compound  case  functional  remark  result
gadolinium-doped ZrO₂ in the polar Pca2_1 phase, Gd on 12.5% of cation sites with compensating V_O on 3.12% of O sites  (111) film, biaxial strain ε = +2%, one quasi-random cation arrangement in a Zr₂₈Gd₄O₆₂ cell  r2SCAN+rVV10  the polar phase is strongly distorted; a more distorted form of the stress-free polar phase is lower  mean Born charge of gadolinium 4.04 e; mean Born charge of zirconium 5.30 e; mean Born charge of oxygen -2.66 e
m-Hf₀.₅Zr₀.₅O₂ (space group P21/c) with substitutional Gd at 6.25% and Ce at 3.12% of cation sites plus charge-compensating vacancies at 1.56% of O sites  relaxed lattice parameters and positions (zero stress), one Zr₁₅Hf₁₄Gd₂CeO₆₃ SQS, no configurational averaging  r2SCAN+rVV10  -  mean Born charge of gadolinium 3.95 e; mean Born charge of hafnium 5.16 e; mean Born charge of zirconium 5.25 e; mean Born charge of cerium 5.33 e; mean Born charge of oxygen -2.61 e
gadolinium-doped Hf₀.₅Zr₀.₅O₂ in the polar Pca2_1 phase, Gd on 6.25% of cation sites with compensating V_O on 1.56% of O sites  (111) film, biaxial strain ε = -2%, one quasi-random cation arrangement in a Hf₁₅Zr₁₅Gd₂O₆₃ cell  r2SCAN+rVV10  -  mean Born charge of gadolinium 4.05 e; mean Born charge of hafnium 5.22 e; mean Born charge of zirconium 5.30 e; mean Born charge of oxygen -2.63 e
gadolinium-doped ZrO₂ in the polar Pca2_1 phase, Gd on 6.25% of cation sites with compensating V_O on 1.56% of O sites  (111) film, biaxial strain ε = 0%, one quasi-random cation arrangement in a Zr₃₀Gd₂O₆₃ cell  r2SCAN+rVV10  -  mean Born charge of gadolinium 4.06 e; mean Born charge of zirconium 5.35 e; mean Born charge of oxygen -2.68 e
m-Hf₀.₅Zr₀.₅O₂ (space group P21/c) with substitutional Gd at 3.12% and Ga at 3.12% of cation sites plus charge-compensating vacancies at 1.56% of O sites  relaxed lattice parameters and positions (zero stress), one Hf₁₅Zr₁₅GdGaO₆₃ SQS, no configurational averaging  r2SCAN+rVV10  -  mean Born charge of gadolinium 3.96 e; mean Born charge of hafnium 5.16 e; mean Born charge of zirconium 5.21 e; mean Born charge of gallium 3.58 e; mean Born charge of oxygen -2.59 e
cation–anion co-doped tetragonal HfO₂ (P42/nmc) with Gd on 6.25% of cation sites and F on 3.12% of anion sites  relaxed lattice parameters and positions (zero stress), one Hf₃₀Gd₂O₆₂F₂ SQS, no configurational averaging  r2SCAN+rVV10  the tetragonal cell is distorted, and is tetragonal only on average  mean Born charge of gadolinium 4.01 e; mean Born charge of hafnium 5.21 e; mean Born charge of oxygen -2.60 e; mean Born charge of fluorine -1.57 e
tetragonal P42/nmc HfO₂ with Gd substituting 12.5% of the cation sites and charge-compensating vacancies on 3.12% of the O sites  0% biaxial strain relative to the polar phase's (001) plane, lowest-energy orientation for this phase, one Hf₂₈Gd₄O₆₂ SQS cell  r2SCAN+rVV10  the tetragonal cell is distorted, and is tetragonal only on average  mean Born charge of gadolinium 3.99 e; mean Born charge of hafnium 5.15 e; mean Born charge of oxygen -2.58 e
tetragonal P42/nmc Hf₀.₅Zr₀.₅O₂ with Gd substituting 6.25% of the cation sites and charge-compensating vacancies on 1.56% of the O sites  relaxed lattice parameters and positions (zero stress), one Hf₁₅Zr₁₅Gd₂O₆₃ SQS, no configurational averaging  r2SCAN+rVV10  the tetragonal cell is distorted, and is tetragonal only on average; the cell is held, and may deform if free; the atoms moved further after the cell was relaxed, which leaves some stress  mean Born charge of gadolinium 4.04 e; mean Born charge of hafnium 5.25 e; mean Born charge of zirconium 5.39 e; mean Born charge of oxygen -2.66 e
tetragonal (P42/nmc) HfO2 with Gd on 12.5% of the cation sites, Ce on 6.25% of the cation sites and compensating vacancies on 3.12% of the O sites  stress-free, one quasi-random Hf26Gd4Ce2O62 cell  r2SCAN+rVV10  the tetragonal cell is distorted, and is tetragonal only on average  mean Born charge of gadolinium 4.05 e; mean Born charge of hafnium 5.23 e; mean Born charge of cerium 5.31 e; mean Born charge of oxygen -2.62 e
monoclinic (P21/c) Hf0.5Zr0.5O2 with Gd on 12.5% of the cation sites and Nb on 12.5% of the cation sites  stress-free, one quasi-random Hf12Zr12Gd4Nb4O64 cell  r2SCAN+rVV10  -  mean Born charge of gadolinium 3.99 e; mean Born charge of hafnium 5.26 e; mean Born charge of zirconium 5.31 e; mean Born charge of niobium 6.25 e; mean Born charge of oxygen -2.62 e
P21/c monoclinic phase of ZrO₂ with Gd dopants on 12.5% of cation sites and Ta co-dopants on 12.5%  relaxed lattice parameters and positions (zero stress), one Zr₂₄Gd₄Ta₄O₆₄ SQS, no configurational averaging  r2SCAN+rVV10  -  mean Born charge of gadolinium 4.01 e; mean Born charge of zirconium 5.32 e; mean Born charge of tantalum 6.33 e; mean Born charge of oxygen -2.64 e
cation–anion co-doped tetragonal ZrO₂ (P42/nmc) with Gd on 12.5% of cation sites and F on 6.25% of anion sites  relaxed lattice parameters and positions (zero stress), one Zr₂₈Gd₄O₆₀F₄ SQS, no configurational averaging  r2SCAN+rVV10  -  mean Born charge of gadolinium 4.04 e; mean Born charge of zirconium 5.36 e; mean Born charge of oxygen -2.66 e; mean Born charge of fluorine -1.60 e
polar o-Hf₀.₅Zr₀.₅O₂ co-doped with cation-site Gd (3.12%) and anion-site F (1.56%)  relaxed lattice parameters and positions (zero stress), one Zr₁₆Hf₁₅GdO₆₃F SQS, no configurational averaging  r2SCAN+rVV10  -  mean Born charge of gadolinium 4.03 e; mean Born charge of hafnium 5.24 e; mean Born charge of zirconium 5.32 e; mean Born charge of oxygen -2.64 e; mean Born charge of fluorine -1.57 e
tetragonal (P42/nmc) HfO2 with Gd on 6.25% of the cation sites and compensating vacancies on 1.56% of the O sites  clamped to the polar phase's (001) plane at 0% biaxial strain, in its own lowest orientation, one quasi-random Hf30Gd2O63 cell  r2SCAN+rVV10  the tetragonal cell is distorted, and is tetragonal only on average  mean Born charge of gadolinium 4.02 e; mean Born charge of hafnium 5.18 e; mean Born charge of oxygen -2.60 e
tetragonal P42/nmc phase of HfO₂ with Gd (6.25% of cation sites) and Ti (3.12% of cation sites), charge-balanced by vacancies on 1.56% of the O sublattice  relaxed lattice parameters and positions (zero stress), one Hf₂₉Gd₂TiO₆₃ SQS, no configurational averaging  r2SCAN+rVV10  -  mean Born charge of gadolinium 4.06 e; mean Born charge of hafnium 5.24 e; mean Born charge of titanium 4.86 e; mean Born charge of oxygen -2.62 e
polar o-Hf₀.₅Zr₀.₅O₂ co-doped with cation-site Gd (6.25%) and anion-site F (3.12%)  relaxed lattice parameters and positions (zero stress), one Hf₁₅Zr₁₅Gd₂O₆₂F₂ SQS, no configurational averaging  r2SCAN+rVV10  -  mean Born charge of gadolinium 4.03 e; mean Born charge of hafnium 5.22 e; mean Born charge of zirconium 5.30 e; mean Born charge of oxygen -2.62 e; mean Born charge of fluorine -1.57 e
tetragonal (P42/nmc) ZrO2 with Gd on 6.25% of the cation sites, Ga on 6.25% of the cation sites and compensating vacancies on 3.12% of the O sites  stress-free, one quasi-random Zr28Gd2Ga2O62 cell  r2SCAN+rVV10  -  mean Born charge of gadolinium 4.05 e; mean Born charge of zirconium 5.36 e; mean Born charge of gallium 3.27 e; mean Born charge of oxygen -2.66 e